DFT results

compound & symmetry & theory & result \\
\hline
tetragonal BeSiP$_{2}$ & I$\bar{4}$2d & the study of doping limits (r²SCAN+rVV10, against HSE06's band edges) & E$_{pin}$(p-type) − E$_{VBM}$ -0.01 eV; n-type doping limit below the CBM -0.37 eV \\
Hf3Si21N32 & P-6 & the study of doping limits (r²SCAN, against HSE06's band edges) & E$_{pin}$(p-type) − E$_{VBM}$ 0.81 eV; n-type doping limit below the CBM -0.46 eV \\
SnGe9 & I-4 & the study of doping limits (r²SCAN, against HSE06's band edges) & E$_{pin}$(p-type) − E$_{VBM}$ -1.54 eV; n-type doping limit below the CBM -0.63 eV \\
tetragonal KGaGe$_{4}$Se$_{10}$ & I$\bar{4}$ & the study of doping limits (r²SCAN+rVV10, against HSE06's band edges) & E$_{pin}$(p-type) − E$_{VBM}$ 0.80 eV \\